With r²SCAN+D3(BJ)-ATM, we obtain for Ac2Lu2Te5S (Cm) a computed band gap of 0.39 eV.